r2SCAN+SOC predicts that the monoclinic intermetallic PtPd3Ag2 (001) surface in P21/m (8.4-Å-thick slab) (remark: doubtful: it includes the strain energy of another functional's geometry) has an E_surf of 1.46 J/m2.
r²SCAN gives Sn substituting for Zn in ZnMoO4 in P2/c (1 in 4) a lattice constant a of 4.713 Å, a b-axis length of 5.711 Å, a lattice parameter c of 4.959 Å, a mean dopant–neighbour distance over the 6 closest atoms of 2.100 Å and a volumetric strain based on volume per atom of 2.058 %.
TPSS gives a free-standing 2D crystal of hafnium zirconium sulfide Hf3ZrS8 a calculated largest gap near EF of 1.318 eV and a calculated electronic gap between occupied and empty levels of 1.318 eV.
rev-vdW-DF2 gives a neutral C vacancy (site 1 of 5) in rhombohedral hafnium zirconium molybdenum carbide Hf2Zr2MoC5 in R3m (calculated in a cell of 30 atoms) a near-Fermi-level density of states (DOS, window half-width ≈ 0.4 eV) of 0.274 states/eV per atom.
HSE06 gives rhombohedral lithium scandium niobium oxide LiSc2NbO6 in R3 a calculated largest gap near EF of 5.532 eV and a calculated electronic gap between occupied and empty levels of 5.532 eV.
TASK gives Ni substituting for Co in Cr2CoGaO6 in R3 (25% Ni) a net spin magnetisation per cell of 36.95 μB and a highest spin moment of any atom of 3.162 μB.
r²SCAN predicts that a neutral In-on-Ru antisite defect in tetragonal intermetallic RuIn2 in P4/mmm (In-rich limit, 24-atom supercell) has an energy of formation of 1.51 eV.
HSE06 predicts that a Zn-for-Al substitution in tetragonal intermetallic ScRhGaAl4 in P4/mmm (1 out of 16) has a near-Fermi-level density of states (DOS, window half-width ≈ 0.4 eV) of 0.223 states/eV per atom.
In the lab, BaO (Fm-3m) shows a longitudinal speed of sound of 4.489 km/s (rock salt, 280 K, adiabatic, Hill average of single-crystal constants, ultrasonic pulse), a transverse speed of sound of 2.43 km/s (rock salt, polycrystal) and a Debye temperature of 370 K (rock salt, calorimetric, from very high temperature heat capacity). r²SCAN gives NaCl-type BaO a polycrystalline longitudinal sound velocity of 4.584 km/s, a transverse sound velocity vt of the polycrystalline aggregate of 2.497 km/s and a Debye temperature from elastic wave velocities of 299.1 K.
PET-OMat-S (machine-learned potential) gives monoclinic palladium nickel germanide PdNi2Ge2 in Pm an atomic volume of 13.8 Å³ per atom.
HSE06 gives the (110) surface of Ca3Mg4Sc in P4/mmm (10.7 Å film) a near-Fermi-level density of states (DOS, window half-width ≈ 0.2 eV) of 0.726 states/eV per atom.
PBEsol predicts that the monoclinic Y3GeTe2 (010) surface in C2/m (12.7-Å-thick slab) has an E_surf of 1.41 J/m2.
r²SCAN predicts that orthorhombic intermetallic Fe2CoNi5 in Pbam has a lattice constant a of 4.980 Å, a b-axis length of 9.969 Å and a lattice parameter c of 3.497 Å.
r²SCAN gives the orthorhombic CoSe2 (010) surface (8.6-Å-thick slab) a near-Fermi-level density of states (DOS, window half-width ≈ 0.2 eV) of 0.626 states/eV per atom.
LDA+U gives a free-standing 2D crystal of triclinic CuAsO2 in P-1 (3 monolayers) an E_vac − E_CBM of 3.53 eV.
PBEsol+SOC gives the (10-10) surface of Ta2VFe3 in P63/mmc (4.2 Å film) (remark: doubtful) a near-Fermi-level density of states (DOS, window half-width ≈ 0.2 eV) of 1.682 states/eV per atom, a highest spin moment of any atom of 1.917 μB and a maximum magnitude of the site-projected orbital moment of 0.093 μB.
r²SCAN gives a neutral Te vacancy in a sheet of ZrSeTe (calculated in a cell of 48 atoms) a distance between the outermost atomic planes of 3.489 Å, an average displacement of first-nearest-neighbor atoms away from the defect site of 0.377 Å and a displacement d_max of the most displaced host atom of 0.380 Å.
r²SCAN gives monoclinic Sn2Ge3Te5 in Cm (remark: doubtful: it includes the strain energy of another functional's geometry) a formation enthalpy of -0.10 eV atom⁻¹.
WC gives PtAl4Si in P4/mmm a near-Fermi-level density of states (DOS, window half-width ≈ 0.4 eV) of 0.302 states/eV per atom.
evGW@r2SCAN predicts that a neutral native Si interstitial in orthorhombic Zr3Ge2SiN8 in Imm2 (calculated in a cell of 28 atoms) (remark: doubtful: the cells may differ in a second way, such as a distortion that only some of them made, so their differences needn't come from the stated change) has a calculated largest gap near EF of 1.550 eV and a calculated electronic gap between occupied and empty levels of 1.550 eV.
PBEsol gives FeCoPt2Ni3 in P2/m a near-Fermi-level density of states (DOS, window half-width ≈ 0.4 eV) of 1.181 states/eV per atom, a spin polarisation of the electronic states near the Fermi level of -58.44 %, a highest spin moment of any atom of 2.844 μB and an enthalpy of mixing ΔH_mix from the R-3m end members Co2Pt2Ni3 and Fe2Pt2Ni3 of -9.923 meV atom⁻¹.
r²SCAN predicts that the rhombohedral intermetallic Ti2Ni3Cu3 (10-10) surface in R32 (9.8-Å-thick slab) has an E_surf of 2.25 J/m2.
HSE06 predicts that tetragonal intermetallic RuNi3Al4 in P4/mmm (remark: doubtful: it includes the strain energy of another functional's geometry) has a formation enthalpy of -0.78 eV atom⁻¹.
r2SCAN+rVV10 gives the hexagonal magnesium iridium gallium germanide Mg3IrGa3Ge2 (10-10) surface in P-62m (17.7-Å-thick slab) an E_vac − EF of 4.04 eV.
SCAN+rVV10 predicts that Hf4PtS10 in C2/m has a hole effective mass mh* harmonically averaged over directions of 0.899 m₀.
LDA gives the tetragonal intermetallic FeNiZn2 (110) surface in P4/mmm (3.7-Å-thick slab) a near-Fermi-level density of states (DOS, window half-width ≈ 0.2 eV) of 0.607 states/eV per atom and a highest spin moment of any atom of 2.527 μB.
PET-OMAD-S (machine-learned potential) predicts that hexagonal titanium tin antimonide Ti6SnSb2 in P-62m (remark: without LO-TO splitting) has a highest optical phonon frequency at Γ of 311 1/cm.
r²SCAN gives a film, in (100) orientation, of intermetallic Sr2Pd2Ga (≈10-Å-thick layer with the outermost Sr substituted by Ca, indices in the ordered crystal's lattice basis) an E_vac − EF of 3.12 eV.
HSE06 predicts that the monoclinic intermetallic Fe4ZnGa (110) surface in C2/m (14.0-Å-thick slab) has a calculated energy gap of 0.00 eV.
WC gives Ba3Nb2TiO9 in P-3m1 a near-Fermi-level density of states (DOS, window half-width ≈ 0.4 eV) of 0.243 states/eV per atom.
PBEsol gives rhombohedral PuB2C in R-3m an atomic volume of 10.9 Å³ per atom.
MACE-MPA-0 (machine-learned potential) predicts that a Re-for-Ta substitution in WC-type TaN (1 out of 18) has a substitution energy E_sub of 2.47 eV.